Computed values

r2SCAN ΔSCF on r2SCAN+rVV10 geometries gives a Zr atom (bonded to 4 N) of intact adsorbed Zr(NEtMe)4 on bare Mo(110) (coverage 0.65 per nm²) (remark: not checked against measurements; less sure for a transition metal in a compound) a core-level Zr 3d5/2 binding-energy shift (relative to Zr bonded to 4 N in gaseous Zr(NEtMe)4, after adding the adsorbate-free surface's work function) of -0.49 eV, an initial-state part of the Zr 3d5/2 shift (relative to Zr bonded to 4 N in gaseous Zr(NEtMe)4, after adding the adsorbate-free surface's work function) of 2.10 eV and a final-state (screening) part of the Zr 3d5/2 shift (relative to Zr bonded to 4 N in gaseous Zr(NEtMe)4, after adding the adsorbate-free surface's work function) of -2.59 eV.
HSE06 ΔSCF on r2SCAN+rVV10 geometries gives a surface Zr atom (bonded to 6 O, and to F of the adsorbate; 1.1 Å below the adsorbate-free surface's top heavy atom) beside intact adsorbed XeF2 on bare monoclinic ZrO2(-111) (coverage 0.75 per nm²) (remark: its lab check passed, but had no case like this; at best metastable, as a reacted form is lower; less sure for a transition metal in a compound) a Zr 3d5/2 chemical shift referenced to the substrate's own Zr 3d5/2 line of 0.34 eV.
RPBE ΔSCF on r2SCAN+rVV10 geometries gives a Zr atom (bonded to 4 Cl, and to 3 N of the surface) of intact adsorbed ZrCl4 on TiN(111) with a complete NH monolayer at the would-be N positions (surface concentration Γ = 1.08 nm⁻²) (remark: not checked against measurements; an idealized termination; less sure for a transition metal in a compound) a work-function-corrected Zr 3d5/2 binding energy shift vs. Zr with 4 bonded Cl neighbours in ZrCl₄ vapour (Φ of the adsorbate-free surface added) of -5.36 eV.
r2SCAN ΔSCF on r2SCAN+rVV10 geometries predicts that a Zr atom (bonded to 4 Cl, and to 3 Co of the surface) of intact adsorbed ZrCl4 on pristine Co(0001) (surface concentration Γ = 1.19 nm⁻²) (remark: not checked against measurements; about the mean of a spin-split line; less sure for a transition metal in a compound) has a work-function-corrected Zr 3d5/2 binding energy shift vs. Zr with 4 bonded Cl neighbours in ZrCl₄ vapour (Φ of the adsorbate-free surface added) of -4.12 eV, a Zr 3d5/2 binding-energy shift excluding final-state relaxation, with the pre-adsorption surface work function added (reference: Zr bonded to 4 Cl in gas-phase ZrCl₄) of -0.82 eV and a final-state (FS) term of the Zr 3d5/2 CLS (ref. Zr bound to 4 Cl in ZrCl₄ gas, adsorbate-free surface WF added) of -3.30 eV.
HSE06 ΔSCF on r2SCAN+rVV10 geometries gives a Zr atom (bonded to 4 Cl, and to 2 N of the surface) of intact adsorbed ZrCl4 on β-Si₃N₄(101̄0) surface with 4.5 NH₂ and 4.5 NH groups per nm² (surface concentration Γ = 0.76 nm⁻²) (remark: not checked against measurements; less sure for a transition metal in a compound) a zirconium 3d5/2 core-electron binding energy shift (ΔCEBE) from Zr bonded to 4 Cl in gaseous ZrCl₄ of -3.10 eV.